Simulation summary

rev-vdW-DF2 run on Mo₂SSe₂Te (P3m1), +1.5% (0001) biaxial strain finished: out-of-plane strain ε⊥ for the (0001) orientation = -0.684 %
DFT-PBEsol run on Mo₆PbS₈ Chevrel phase, +1.2% (0001) biaxial strain finished: out-of-plane strain ε⊥ for the (0001) orientation = -0.565 %
DFT-PBEsol run on CeB₃C₃ (R3m), -3% (0001) biaxial strain finished: out-of-plane strain ε⊥ for the (0001) orientation = 2.997 %
DFT-PBE run on MgZnSe₂ (P3m1), +0.8% (0001) biaxial strain finished: out-of-plane strain ε⊥ for the (0001) orientation = -0.579 %